Calculated properties

1. Sc₂GaAl₂N₅ (scandium gallium aluminum nitride) (No. 166), neutral aluminum on the gallium site (Al_Ga), 40-atom cell, from the pure elements: PET-OMAD-S+D3(BJ) (machine-learned potential) formation enthalpy -2.3 eV
2. Sc₂VRh₅B₂ (scandium vanadium rhodium boride) (No. 127), neutral rhodium vacancy (Vac_Rh) (4-fold site), 40-atom cell, from the pure elements: PET-OMat-S (machine-learned potential) formation enthalpy 2.5 eV
3. Mg-Y-Ag compound MgYAg₆ (No. 12), neutral silver vacancy (V_Ag) (next to 8 Ag, 1 Mg and 3 Y), 32-atom cell, from the pure elements: PET-MAD-S 1.6 (machine-learned potential) formation enthalpy 0.8 eV
4. FeNi₂InC (iron nickel indium carbide) (No. 123), neutral indium on the iron site (In_Fe), 30-atom cell, from the pure elements: PET-OMat-S (machine-learned potential) (remark: not the ground state) formation enthalpy 3.5 eV
5. SrRhO₆At (No. 149), neutral strontium self-interstitial (Srᵢ), 27-atom cell, from the pure elements: r²SCAN formation enthalpy -3.0 eV
6. V6CrGe (Pm-3), neutral Ge-on-Cr antisite, 32-atom cell, from the pure elements: PET-OMat-S (machine-learned potential) formation enthalpy -1.5 eV
7. RuCo2Ni3Al6 (I4mm), neutral Co vacancy (14-fold site), 24-atom cell, from the pure elements: rev-vdW-DF2 (remark: doubtful: it includes the strain energy of another functional's geometry) formation enthalpy 0.9 eV
8. CdHg₅SeTe₅ (No. 1), neutral tellurium vacancy (V_Te) (site 5 of 5), 24-atom cell, from the pure elements: GGA-PBEsol formation enthalpy 1.3 eV
9. La2Ni3Ga2 (P21/m), neutral La vacancy (12-fold site), 28-atom cell, from the pure elements: MACE-MPA-0 (machine-learned potential) formation enthalpy 2.9 eV
10. Ag₂SnSb (silver tin antimonide) (No. 11), neutral silver on the tin site (Ag_Sn), 32-atom cell, from the pure elements: r²SCAN formation enthalpy 0.1 eV
11. Ag11CuSn3Sb (Pmm2), neutral Sn vacancy (next to 12 Ag), 32-atom cell, from the pure elements: SevenNet-l3i5 (machine-learned potential) formation enthalpy 1.0 eV
12. Cr-Ir-Rh compound CrIr₂Rh (No. 119), neutral rhodium vacancy (V_Rh), 32-atom cell, from the pure elements: SCAN+rVV10 (remark: doubtful: it includes the strain energy of another functional's geometry) formation enthalpy 3.1 eV
13. Ga₄Al₂BP₇ (No. 160), neutral boron on the phosphorus site (B_P) (site 1 of 7), 56-atom cell, from the pure elements: r²SCAN (remark: doubtful) formation enthalpy 2.7 eV
14. NbTi₅C₆ (niobium titanium carbide) (No. 10), neutral carbon vacancy (V_C) (site 1 of 4), 24-atom cell, from the pure elements: r2SCAN+SOC formation enthalpy 1.3 eV
15. Mg-Sc-Hf compound Mg₃Sc₄Hf (No. 123), neutral scandium vacancy (V_Sc) (next to 4 Hf, 4 Mg and 4 Sc), 32-atom cell, from the pure elements: PET-OMAD-S (machine-learned potential) formation enthalpy 1.8 eV
16. Ti-Cu compound Ti₃Cu (No. 223), neutral carbon in an interstitial position (Cᵢ), 32-atom cell, Ti-rich: MACE-MPA-0 (machine-learned potential) formation enthalpy 0.2 eV